compound, symmetry, functional, remark, semilocal electron affinity [eV], semilocal ionisation energy [eV]
(110)-oriented Sm3GaO6 surface, "Cmc2_1, orthorhombic", r²SCAN+rVV10, 4f levels left out, 1.15, 5.41